compound	space group	theory	remark	result
Ag2CdGeSe3Te	Cm, No. 8	r2SCAN+SOC	doubtful: it includes the strain energy of another functional's geometry	enthalpy of formation -0.32 eV atom⁻¹
Rb5TlCl2Br4	Cm, No. 8	DD-PBE0	-	calculated energy gap 6.61 eV